DFT results

With HSE, we obtain for Cs2AgI [#166] a magnetic moment of 0.0 μB per atom.
With GGA-PBE, we obtain for LiFe2O2N [#36] a magnetic moment of 0.0 μB per atom.
Calculations on MnAsTe3 [R-3] with r2SCAN+rVV10 yield a magnetic moment of 0.0 μB per atom.
Calculations on Rb2LiCuBr4 [#70] with GGA-PBE yield a magnetic moment of 0.0 μB per atom.
Calculations on LiCoSbO4 [#91] with r2SCAN+U yield a magnetic moment of 0.0 μB per atom.
With HSE, we obtain for CsCdI3 [#2] a magnetic moment of 0.0 μB per atom.
With HSE, we obtain for CsSnI3 [P63] a magnetic moment of 0.0 μB per atom.
Calculations on Cs2UO4 [#139] with GGA-PBE yield a magnetic moment of 0.0 μB per atom.
Calculations on YScGe [#62] with r²SCAN yield a magnetic moment of 0.6 μB per atom.
With HSE, we obtain for BaCa2F6 [#164] a magnetic moment of 0.0 μB per atom.
Calculations on ZrOS [#186] with GGA-PBE yield a magnetic moment of 0.0 μB per atom.
Calculations on PtTe [#166] with rev-vdW-DF2 yield a magnetic moment of 0.0 μB per atom.